First-principles data

Formula & Symmetry & Case & Theory & Remark & Result \\
\hline
monoclinic SnSSe & Cm, #8 & two-dimensional (2D) nanosheet, 1 layer & PBE+D3 & doubtful & IP 6.15 eV \\
MgMnTe2 & P-4m2 & - & PBE+rVV10L & - & maximum site-projected spin moment 4.134 μB \\
SnGeSb4Se8 & - & two-dimensional (2D) nanosheet & DFT (r2SCAN) & - & conduction band minimum below the vacuum level 4.70 eV \\
trigonal Zn2CdMg3O6 & P3m1, #156 & neutral Mg-site vacancy (site 3 of 3), 36-atom cell, from the pure elements & DFT (PBE) & - & energy of formation 8.04 eV \\